Computed values

Crystal; Symmetry; Theory; net spin moment [μ_B/atom]
Fe₂Rh₂Pt₅; Fmmm; r2SCAN-L; 1.01